First-principles data

| Formula | System | Theory | Remark | Result |
|---|---|---|---|---|
| the aqueous cleavage of the Si-O bond of SiF3-OSiH3 (a cluster model of SiO2) by F⁻ | 4 further explicit waters, etchant at 1 mol/L, associative path | ωB97M-V/SMD//B3LYP-D4 | this method missed its lab check; no saddle was found, so a constrained structure stands in for it | ΔE_elec of TS1 (Si-F formation) vs. separated reactants -32.3 kJ/mol |
| the aqueous cleavage of the Si-C bond of SiF3-C(SiH3)3 (a cluster model of SiC or SiCO) by HF2⁻ | 3 further explicit waters, etchant at 1 mol/L, associative path | ωB97M-V/SMD//B3LYP-D4 | this method missed its lab check; no saddle was found, so a constrained structure stands in for it | ΔE_elec of TS1 (Si-F formation) vs. separated reactants -19.7 kJ/mol; ΔE_el of the Si–C bond-breaking transition state TS3 vs. separated reactants 16.7 kJ/mol |
| Al–Sb bond scission in Al(OH)₂(H₂O)-SbH₂, a molecular model of AlSb, via acidic hydrolysis with H₃O⁺ in water | hydrolytic pathway, 1 M etchant, 3 added explicit waters | ωB97M-V/SMD//B3LYP-D4 | this method missed its lab check; includes the metal's uptake of water; the metal may hold too few waters | electronic energy of the first transition state relative to the separated reactants (Al-Sb breaks) -63.4 kJ/mol; electronic energy of the intermediate relative to the separated reactants (with the bond broken and no new group other than water on the metal) -108.9 kJ/mol; second-step (H transfer) transition-state electronic energy relative to the reactants at infinite separation -86.0 kJ/mol; electronic energy of the post-reactive complex measured from the reactants at infinite separation -157.5 kJ/mol |
| the aqueous cleavage of the Ge-O bond of Ge(OGeH3)(OH)2-OGeH3 (a cluster model of GeO2) by H2O2 (keeping its O-O bond) | 3 further explicit waters, etchant at 1 mol/L, associative path | ωB97M-V/SMD//B3LYP-D4 | this method missed its lab check | electronic energy of the first transition state (Ge–O bond formation with hydrogen transfer) with respect to the isolated reactants -2.6 kJ/mol; ΔE_elec of the first intermediate (adduct) vs. separated reactants -12.6 kJ/mol; second-step (H transfer) transition-state electronic energy relative to the reactants at infinite separation -5.7 kJ/mol; ΔE_el of the Ge–O bond-breaking transition state TS3 vs. separated reactants -20.5 kJ/mol |
| cleavage of the Ga–O bond by H₂O₂ (O–O bond retained) in water for the Ga(OH)F(H₂O)-OGa(OH)₂(H₂O) cluster model of Ga₂O₃ | 3 additional explicit water molecules, 1 M etchant, pathway in which the metal first binds the incoming group | ωB97M-V/SMD//B3LYP-D4 | this method missed its lab check; includes the metal's uptake of water; the metal may hold too few waters; forms with a further bridge, which can be much lower, were left out | ΔE_elec of TS1 (Ga-O formation) vs. separated reactants -79.2 kJ/mol; electronic energy of INT1 (scissile bond intact, new group other than water bound to the metal) relative to the isolated reactants -87.9 kJ/mol; ΔE(TS2, 2 H transfers) relative to separated reactants -59.3 kJ/mol; second-intermediate electronic energy (bond not yet cleaved, incoming non-water group coordinated to the metal, zero at infinitely separated reactants) -93.2 kJ/mol; electronic energy of TS3 (Ga–O bond cleavage and H transfer) relative to separated reactants -55.1 kJ/mol |
| the aqueous oxidation of the Si-Si bond of Si(SiH3)F2-SiH3 (a cluster model of silicon) by HO2⁻ | 4 further explicit waters, etchant at 1 mol/L, multistep oxidation | ωB97M-V/SMD//B3LYP-D4 | this method missed its lab check; no saddle was found, so a constrained structure stands in for it | ΔE_elec of TS1 (Si-O formation) vs. separated reactants -29.1 kJ/mol |
| reaction Si(SiH₃)(SnH₃)(OH)-H + F⁻ (Si-H cleavage, aqueous, SiGeSn cluster model) | 3 extra explicit H2O, [etchant] = 1 M, associative pathway | ωB97M-V/SMD//B3LYP-D4 | this method missed its lab check; no saddle was found, so a constrained structure stands in for it | ΔE_elec of TS1 (Si-F formation) vs. separated reactants -39.3 kJ/mol |